First-principles data

TaN (space group P-6m2), cleavage through a sheet of Cl on N sites in the (10-10) plane, WC-type structure, 2.95 Cl per nm² or 1 per 4 primitive cells of the plane, neutral cell, cut between atomic planes 1.70 Å apart, with N outermost on one side and Ta on the other by RPBE on rescaled r2SCAN geometries (remark: not checked against measurements; may be of another magnetic state) -> change in work of separation per Cl solute atom vs. the undoped crystal, without surface relaxation -4.77 eV, critical stress σc for rigid cleavage, estimated at the r²SCAN peak-stress opening 43.0 GPa, relative change in peak traction compared with the pure crystal, estimated at the r2SCAN peak opening -22.2 %